DFT results

Within r²SCAN, ZrN [Fm-3m] (remark: not checked against measurements) is found to have a bulk ballistic conductance per unit area along [1-10] at 300 K of 1.13 ×10¹⁵ S/m².
Within PBEsol + non-self-consistent spin-orbit coupling on rescaled r2SCAN geometries, dimolybdenum nitride [I4_1/amd] (remark: not checked against measurements) is found to have a bulk ballistic conductance per unit area along [001] at 300 K of 0.878 ×10¹⁵ S/m².
Within r²SCAN, tantalum(III) nitride [P-6m2] (remark: not checked against measurements) is found to have a bulk ballistic conductance per unit area along [10-10] at 300 K of 0.0358 ×10¹⁵ S/m².
Within RPBE on rescaled PBEsol geometries, platinum [Fm-3m] (remark: not checked against measurements) is found to have a bulk ballistic conductance per unit area along [1-21] at 300 K of 2.04 ×10¹⁵ S/m².
dipalladium silicide [P-62m] was studied in r²SCAN (remark: not checked against measurements), where its bulk ballistic conductance per unit area along [11-20] at 300 K equals 0.357 ×10¹⁵ S/m².
nickel monoaluminide [Pm-3m] was studied in PBEsol on rescaled r2SCAN geometries (remark: not checked against measurements), where its bulk ballistic conductance per unit area along [1-10] at 300 K equals 1.03 ×10¹⁵ S/m².
titanium monosilicide [Pnma] was studied in r²SCAN (remark: not checked against measurements), where its bulk ballistic conductance per unit area along [001] at 300 K equals 0.232 ×10¹⁵ S/m².
Within RPBE on rescaled r2SCAN geometries, tungsten silicide [I4/mmm] (remark: not checked against measurements) is found to have a bulk ballistic conductance per unit area along [1-10] at 300 K of 0.133 ×10¹⁵ S/m².
tungsten monocarbide [P-6m2] was studied in RPBE on rescaled r2SCAN geometries (remark: not checked against measurements), where its bulk ballistic conductance per unit area along [10-10] at 300 K equals 0.275 ×10¹⁵ S/m².
niobium monoarsenide [I4_1md] was studied in RPBE on rescaled r2SCAN geometries (remark: not checked against measurements), where its bulk ballistic conductance per unit area along [001] at 300 K equals 0.0221 ×10¹⁵ S/m².
Within r²SCAN, titanium trialuminide [I4/mmm] (Al3Ti-type structure) (remark: not checked against measurements) is found to have a bulk ballistic conductance per unit area along [110] at 300 K of 0.494 ×10¹⁵ S/m².
Within r²SCAN, ruthenium monoaluminide [Pm-3m] (remark: not checked against measurements) is found to have a bulk ballistic conductance per unit area along [001] at 300 K of 1.27 ×10¹⁵ S/m².
Within RPBE on rescaled r2SCAN geometries, elemental tantalum [Im-3m] (remark: not checked against measurements) is found to have a bulk ballistic conductance per unit area along [1-21] at 300 K of 1.70 ×10¹⁵ S/m².
Within PBEsol on rescaled r2SCAN geometries, platinum monosilicide [Pnma] (remark: not checked against measurements) is found to have a bulk ballistic conductance per unit area along [010] at 300 K of 0.434 ×10¹⁵ S/m².
cobalt metal [Fm-3m] was studied in GGA-PBEsol (remark: not checked against measurements), where its bulk ballistic conductance per unit area along [1-10] at 300 K equals 1.66 ×10¹⁵ S/m².
Within RPBE on rescaled r2SCAN geometries, rhodium aluminide [Pm-3m] (remark: not checked against measurements) is found to have a bulk ballistic conductance per unit area along [10-1] at 300 K of 0.420 ×10¹⁵ S/m².
copper dialuminide [I4/mcm] was studied in r²SCAN (remark: not checked against measurements), where its bulk ballistic conductance per unit area along [010] at 300 K equals 0.928 ×10¹⁵ S/m².
moly disilicide [I4/mmm] was studied in PBEsol + non-self-consistent spin-orbit coupling on rescaled r2SCAN geometries (remark: not checked against measurements), where its bulk ballistic conductance per unit area along [001] at 300 K equals 0.140 ×10¹⁵ S/m².
Within RPBE on rescaled r2SCAN geometries, dinickel silicide [Pnma] (remark: not checked against measurements) is found to have a bulk ballistic conductance per unit area along [001] at 300 K of 0.589 ×10¹⁵ S/m².
Within PBEsol + non-self-consistent spin-orbit coupling on rescaled r2SCAN geometries, IrAl [Pm-3m] (remark: not checked against measurements) is found to have a bulk ballistic conductance per unit area along [010] at 300 K of 0.326 ×10¹⁵ S/m².
osmium [P6_3/mmc] was studied in r²SCAN (remark: not checked against measurements), where its bulk ballistic conductance per unit area along [10-10] at 300 K equals 1.12 ×10¹⁵ S/m².
Mo [Im-3m] was studied in r²SCAN (remark: not checked against measurements), where its bulk ballistic conductance per unit area along [1-1-1] at 300 K equals 1.20 ×10¹⁵ S/m².
Within r2SCAN on rescaled PBEsol geometries, CoAl [Pm-3m] (remark: not checked against measurements) is found to have a bulk ballistic conductance per unit area along [1-10] at 300 K of 0.379 ×10¹⁵ S/m².
metallic silver [Fm-3m] was studied in r²SCAN (remark: not checked against measurements), where its bulk ballistic conductance per unit area along [001] at 300 K equals 0.856 ×10¹⁵ S/m².